DFT results

TiO₂ in the rutile structure with Be on 1 of the Ti sites and 1 O site left vacant in 16 formula units, lowest arrangement found, stress-free, space group P1; DD-PBE0 on r2SCAN+rVV10 geometries (remark: not checked against measurements; the rutile cell is partly reconstructed; the rutile cell can't hold a distortion that may lower it); calculated bandgap: 3.36 eV